r2SCAN+U+rVV10 run on rhombohedral manganese tribromide (MnBr3) in R3 finished: largest atomic moment = 4.45 μB, magnetisation = 0.42 T, lead of parallel spins over the best other order = 17 meV per magnetic atom